Computed values

| formula | symmetry | system | theory | remark | highest Γ-point phonon frequency [cm^-1] |
|---|---|---|---|---|---|
| Ti₃Mo₂Pd intermetallic | P4/mmm | - | PET-MAD-S 1.6 (machine-learned potential) | without LO-TO splitting | 286 |
| BaZnBiH (barium zinc bismuth hydride) | P3m1 | - | MACE-MPA-0 (machine-learned potential) | without LO-TO splitting | 1158 |
| RbKZnO₂ (rubidium potassium zinc oxide) | I4mm | - | DFT (PBEsol) | without LO-TO splitting | 763 |
| RbBrF2 | R-3m | -2.25% biaxial strain in the (0001) plane | HSE06 hybrid DFT | without LO-TO splitting | 477 |